First-principles data

| Formula | Symmetry | System | Functional | Remark | Result |
|---|---|---|---|---|---|
| H-free amorphous silicon oxycarbide with 9 at.% C (Si42C10O64 model) | - | one H2 molecule, at rest in the lowest-energy site of one cell, centered 2.94 Å from the nearest atom of the pristine glass, shortest contact H–O 2.59 Å | r2SCAN+rVV10 | the glass is a bond-switching model | highest harmonic vibrational wavenumber of the guest in the rigid glass 4340 1/cm; guest harm. vib. freq. (2nd highest, glass fixed) 330 1/cm; harmonic wavenumber ν̃ of the 3rd highest guest mode in a rigid glass matrix 230 1/cm; 4th highest harmonic frequency of the guest (host atoms fixed) 190 1/cm; 5th highest harmonic frequency of the guest (host atoms fixed) 130 1/cm |
| SiH(CH3)3(ads) → SiH(CH3)2(ads) + CH3(ads) on W(110) | - | - | RPBE//rev-vdW-DF2 | the path may rise further; it probably has a faster way to split; only an estimate, as no saddle converged; a reactant or product has no intact minimum | transition-state level on the energy profile, with the gas-phase reactant as zero -0.12 eV |
| interstitial H in amorphous In-Ga-Zn oxide (In:Ga:Zn = 10:1:1) | - | charge +1, as a hydroxyl whose O is bonded to In at 2.01 Å, In at 2.16 Å, In at 2.49 Å, with the next O 1.42 Å from H | r2SCAN meta-GGA | a learned potential made the glass; this method's wavenumbers just missed their lab check | harmonic O–H bond-stretching wavenumber 2204 1/cm; O-H bond length 1.043 angstrom; net Bader charge of H 0.64 e |
| clean Si0.25Ge0.75(001)-2×1 | - | band of the antisymmetric Si-H stretch of SiH3 bonded to Si (one mode per cell) at the reacting site after the step Si2H6(g) → Si2H5* + H* (at the two atoms of one dimer (bare Si and bare Si)), cell covering 2.5 square nanometres | rev-vdW-DF2 | the product may have lower forms | wave number (harmonic) 2147 1/cm |
| hexagonal vanadium disilicide (VSi2) | #180 | freestanding NW (wire axis ∥ [2-1-10], D = 0.65 nm), 12-atom V4Si8 repeat unit, axial transport at 300 K | r2SCAN meta-GGA | not checked against measurements; partly reconstructed from the ideal cut; magnetic here, unlike the bulk, perhaps spuriously; functionals differ widely on its moments | ballistic electrical conductance for a chemical potential shift of -0.2 eV 1.76 G₀; ballistic electrical conductance for a chemical potential shift of -0.1 eV 1.59 G₀; ballistic electrical conductance for a chemical potential shift of +0.1 eV 1.31 G₀; ballistic electrical conductance for a chemical potential shift of +0.2 eV 1.47 G₀ |
| gas-phase reaction Hf(NH2)3(NMe2) → Hf(NH2)2(NMe2) + NH2 | - | - | a collision-limit estimate on PBE0-D3(BJ) | not checked against measurements; a structure keeps a stray imaginary mode | maximum possible log10 k∞ at 200 °C, k∞ in s⁻¹ -28.6; maximum possible log10 k∞ at 300 °C, k∞ in s⁻¹ -20.5; maximum possible log10 k∞ at 400 °C, k∞ in s⁻¹ -14.8 |
| 4H-SiC | P63mc | B on Si's site next to interstitial O, 4H polytype, charge 0, spin 1/2, on the hexagonal site of Si, about C1 symmetry, nucleus: O with 1 B at 1.38 Å and 1 C at 1.44 Å, part of the defect, 2.29 Å from the atom with the most spin | DD-PBE0 on HSE06 geometries | - | isotropic part of the ¹⁷O hyperfine tensor -130 MHz; anisotropic ¹⁷O hyperfine coupling constant b (A∥ = a + 2b) -9.89 MHz; nuclear quadrupole coupling constant of ¹⁷O -9.79 MHz; local spin population from Voronoi analysis 0.073 electrons |
| intermediate in the aqueous cleavage of the Si-O bond of Si(OH)F2-OSiH3 (a cluster model of SiO2) by OH⁻ with N(CH3)4⁺ | - | 3 further explicit waters, etchant at 1 mol/L, its parts already together, associative path; at this point: adduct | B3LYP-D4/C-PCM | - | silicon–oxygen separation along the bond to the leaving group 1.664 angstrom |
| wurtzite BeO | P63mc | Ga on Be's site, charge +1 | HSE06 hybrid DFT | - | minimum principal value of the onsite force-constant tensor Φii of the gallium atom 27.4 eV/Å²; middle eigenvalue of the on-site force-constant matrix of Ga 31.2 eV/Å²; Ga self-force constant along the stiffest principal axis 31.2 eV/Å² |
| m-hafnium dioxide | - | magnesium-on-hafnium substitution adjacent to a nitrogen-on-oxygen substitution, charge +2, spin 1/2, on the O site with 3 Hf at a mean 2.08 Å, about C1 symmetry, nucleus: Hf with 6 O at 2.00 to 2.26 Å and 1 N at 2.61 Å, 2.61 Å from the atom with the most spin | HSE06 hybrid DFT | the isotropic part lacks core polarization | ¹⁷⁷Hf isotropic hyperfine parameter a_iso -13.6 MHz; axial part (A∥ − A_iso)/2 of the ¹⁷⁷Hf hyperfine tensor 2.67 MHz |
| substitutional N on a threefold-coordinated Ge site with three Ge neighbors near the Al2O3/Ge(001) interface | - | 0.5 Å from the bottom Al2O3/Ge(001) interface (interface 2), on the Ge side | HISS | one site in one model; not checked against measurements | passivation reaction energy (negative if exothermic) exchanging atoms with N2 molecules and Ge (Fermi level at mid-gap of Ge) 0.74 eV |
| orthorhombic Mo2OsB2 | #58 | r2SCAN-relaxed structure, c < a < b | r2SCAN + Boltzmann transport with a constant relaxation time | this method missed its lab check on Hall coefficients for a constant mean free path | ordinary Hall effect (OHE) coefficient in a weak a-axis magnetic field at 295 K (negative for electrons) -1.99 ×10⁻¹⁰ m³/C; ordinary Hall coefficient R0 at 295 K in a weak field parallel to b (negative for electron-like carriers) -0.693 ×10⁻¹⁰ m³/C; ordinary Hall coefficient R0 in the low-field limit (T = 295 K, H ∥ c, negative for electrons) 1.51 ×10⁻¹⁰ m³/C; orientation-averaged normal Hall coefficient at 295 K (low field, negative for n-type conduction) -0.391 ×10⁻¹⁰ m³/C |
| ZrO2 | Pca21 | interstitial Si | r2SCAN meta-GGA | this charge state isn't settled | minimum Si–O interatomic distance in charge state -1 1.74 angstrom; minimum Si–O interatomic distance in charge state -2 1.78 angstrom |
| substitutional Ru at the Al site of the Σ5 (310)[001] symmetric tilt grain boundary in CsCl-type NiAl | - | most open Al substitutional site, solute coverage 1/0.78 nm⁻² | r2SCAN meta-GGA | not checked against measurements | ΔE_seg from a substitutional site in bulk NiAl (negative = attractive) -0.52 eV |
| gaseous Hf(NEt2)3 | - | name: tris(diethylamido)hafnium | B2GP-PLYP-D3(BJ)//ωB97X-D3(BJ) | not checked against measurements | vertical ionization potential 5.08 eV; AIE (cation rearranges) 4.54 eV |
| rutile TiO2 supercell (8 formula units) with 1 Bi and 1 Ta substituting for Ti atoms | - | clamped single-domain crystal at 0 K, lowest-energy atomic arrangement found, optimized at zero stress, space group Cm, referred to ideal rutile axes a ≤ b | DFT-LDA | the same calculation in r2SCAN+rVV10 missed its lab check; the cell is polar, so this may be a frozen ferroelectric's response; undoped rutile TiO2 comes out much too soft | large-signal εr (E ∥ c, ±1 MV/cm) 70.5; electric polarisation induced by a 1 MV/cm field in the less polarisable sense of the c axis 5.80 μC cm⁻²; stored energy density U for a 1 MV/cm field in the less polarizable sense of the c axis 2.84 J/cm³; induced polarization at 1 MV/cm in the softer direction along the c axis 6.51 μC cm⁻²; stored energy density at 1 MV/cm along c (softer field polarity) 3.32 J/cm³ |
| amorphous Ga-Zn oxide (Ga:Zn = 1:5) | - | Zn atom (neighbours O at 1.88, 1.96 and 2.02 Å; H at 1.66 Å; nearest metal Zn at 2.84 Å; 1.66 Å from the defect) at an O vacancy holding one H (charge -1; as H on metal; the missing O was bonded to 1 Ga and 3 Zn; nearest metals Zn at 1.4 Å, Zn at 1.9 Å, Zn at 2.0 Å, Ga at 2.3 Å and Zn at 3.3 Å) | HSE06 ΔSCF on r2SCAN geometries | not checked against measurements; a learned potential made the glass; it may ionize in a larger cell; metals trap two of the electrons, and in HSE06 such forms are almost never as stable as charge +1; without the cell's charged background, about 0.2 eV higher per unit of positive charge | Zn 2p core-level shift (CLS) from the mean Zn binding energy in the pristine film -0.10 eV |
| Hf0.5Zr0.5O2:(Ta,N) in the polar Pca2₁ phase, 6.25% cation-site Ta and 3.12% anion-site N | - | zero stress, one Hf15Zr15Ta2O62N2 special quasirandom structure (SQS) | r2SCAN+rVV10 | - | unit-cell volume per cation site 33.38 Å³; average polar anion displacement relative to the fluorite structure 0.284 angstrom |
| zinc-blende ZnSe | F-43m | B on Zn's site | DD-RSH-CAM | a charge may not be stable; a further charge may be stable; this method missed its lab check | highest stable charge q 1 e; q_min (lowest stable charge state) -1 e |
| Ge-H bond cleavage in GeH2(SiH3)-H (SiGe cluster model) by aqueous HF | - | reactants plus 3 explicit H2O, etchant conc. 1 M, direct non-adduct route | ωB97M-V/C-PCM//B3LYP-D4 | this method missed its lab check | free energy of the pre-reaction complex with respect to the isolated reactants at 25 °C 39.9 kJ/mol; ΔGTS relative to the free reactants at 25 °C (Ge–F formed, Ge–H broken, 4 H transferred) 155.1 kJ/mol; ΔG of the product complex vs. separated reactants (25 °C) 15.7 kJ/mol |
| amorphous Ta2O5 with 4.7 OH per nm² | - | reaction Hf(OiPr)4 → Hf(OiPr)3* + OiPr* (Hf(OiPr)4 = tetraisopropoxohafnium), 1.27 nm² cell | rev-vdW-DF2//r2SCAN+rVV10 | not checked against measurements; one patch of a glass that a learned potential made; the slab has a lower form | reaction energy to the adsorbed products, relative to the separated reactants -2.64 eV |
| β-Si3N4(0001) with 6.0 OH and 6.0 NH per nm² | - | reaction O-H* + HfCl4 → O-HfCl3* + HCl at a full inhibitor layer of (dimethylamino)trimethylsilane (bound by SiMe3(NMe2) + H* → SiC3H9* + C2H7N; 2.0 per nm²), less one molecule per cell,, 1.50 nm² cell | r2SCAN+rVV10 | not checked against measurements; from a constrained structure, not a true saddle; the slab has a lower form | ΔE‡ relative to the separated reactants -0.34 eV; ΔE‡ (from the adsorbed state) 1.48 eV; inhibitor-induced shift in transition-state energy (inhibited minus uninhibited surface, each at its best site) -0.43 eV |
| the reaction SiHCH3* → CH3* + SiH* on Co(0001) | - | - | RPBE//rev-vdW-DF2 | - | activation barrier relative to the adsorbed reactant 1.31 eV |
| α-cristobalite SiO2(101) with 4.9 single silanols per nm² | - | reaction O-H* + SiH3(NiPr2) → O-SiH2(NiPr2)* + H2 (first ligand exchange), 1.63 nm² cell | rev-vdW-DF2//r2SCAN+rVV10 | not checked against measurements | E_ads before reaction (negative = bound) -0.80 eV; energy of reaction ΔEr (reactants and products both separated) -1.43 eV; ΔE from infinitely separated reactants to infinitely separated products for the best of the sites tested -1.52 eV; E(adsorbed products before desorption) − E(separated reactants) -1.52 eV; desorption energy E_des of the gaseous product 0.08 eV |
| Si(111), with one F on each top Si atom | - | etch step (*Si)3Si• + CH3Cl(g) → (*Si)3SiCl + CH3(g) (the dangling bond taking Cl from CH3Cl), 1.15 nm² cell | r2SCAN+rVV10 | - | silicon-chlorine distance in the transition-state geometry, for the bond that forms 2.33 angstrom; Cl-C separation at the saddle point (bond broken in the reaction) 2.05 angstrom; lower bound on the imaginary frequency of the first-order saddle point 330 1/cm |
| adsorbed CHCHCHCHCHC on Si-terminated tetragonal MoSi2(112) | - | - | r2SCAN+rVV10//rev-vdW-DF2 | the same calculation in rev-vdW-DF2 missed its lab check | formation energy with CH4(g) and H2(g) as reference states 7.23 eV |
| a-SiOCN (11 at.% H, Si40O40N18C10H14 supercell) | - | reaction Si-N + NH3 → Si-NH2 + H-N of one molecule with one Si-N bond, at one 1.8 Å bond picked for a low transition state, with the attacked Si bonded to 1 O, 2 N and 1 C, and the leaving N to 3 Si at angles of 111° and 131° to the bond, at the transition state | r2SCAN+rVV10 | the glass is a bond-switching model | Bader atomic charge Q of the attacked silicon centre 3.06 e; AIM charge on the departing nitrogen atom -2.23 e; atoms-in-molecules (AIM) net charge of the molecule's nitrogen -1.50 e; Bader charge of the transferred hydrogen 0.51 e |
| Cu2O | Pn-3m | vacancy of O, in its lowest form at each charge | DD-r2SCAN | not checked against measurements | relaxation volume in charge state 0 -18.9 Å³; dE_f/dε for biaxial strain in the (001) plane, tension positive, q = 0 37 meV/%; dE_f/dε (uniaxial stress ∥ [110], tensile ε > 0, q = 0) 11 meV/% |
| one Nb atom on free-standing monolayer 1T-ZrS2 with one S vacancy in the upper face | - | - | r2SCAN+rVV10 | this method missed its lab check | adsorption energy at the most stable site, relative to the isolated atom (positive = bound) 5.41 eV; transition-state energy for penetration relative to the free atom -3.14 eV; energy relative to bulk Nb at its deepest site 1.35 eV; transition-state energy of through-layer migration, bulk niobium as reference 3.62 eV; energy relative to an adatom on the pristine sheet at its deepest site -0.42 eV; energy of the penetration transition state referenced to the adatom on the pristine sheet 1.85 eV |
| one He atom on free-standing graphene with a six-atom hole (one ring) whose 6 rim atoms each carry one H | - | - | r2SCAN+rVV10 | r2SCAN+rVV10 missed its lab check on the few such cases measured | ΔE (free gas → permeation TS) 0.41 eV; adsorption energy at the physisorption minimum (negative for binding) -0.022 eV; energy difference between the permeation transition state and the physisorbed state 0.43 eV |
| InAs (F-43m) with Zn on 6.25% of the In sites (1.1×10²¹ cm⁻³) | - | periodic array of neutral dopants, at the undoped r2SCAN+rVV10 lattice, no spin-orbit coupling | TASK on r2SCAN geometries | not checked against measurements | doping-induced valence band edge shift (aligned at the host cores) 0.097 eV; Bloch character retained by the valence band edge 99 %; Zn-projected weight of the valence-band edge 2.5 %; conduction-band shift ΔEc relative to the undoped crystal, aligned at the host cores 0.105 eV; spectral weight retained by the conduction band edge 99 %; zinc character of the conduction band edge 2.7 % |
| Hf0.5Zr0.5O2 (polar orthorhombic Pca2₁) doped with Zn on 6.25% of the cation sublattice and charge-balanced by vacancies on 3.12% of O sites | - | zero stress, one Hf15Zr15Zn2O62 special quasirandom structure (SQS) | r2SCAN+rVV10 | - | effective coordination number of O 3.4; d_mean(O), bond length 2.128 angstrom |